Within r²SCAN+rVV10 with HSE06 band edges, the MgCl$_2$(0001)/Sb$_2$Te$_2$Se(0001) interface is found to have a valence-band edge of MgCl$_2$ above that of Sb$_2$Te$_2$Se of -4.25 eV and a conduction-band edge of MgCl$_2$ above that of Sb$_2$Te$_2$Se of 2.54 eV.